Simulation summary

Mg3WN4 (space group Pmn21) | r2SCAN | calculated band gap E_g 4.12 eV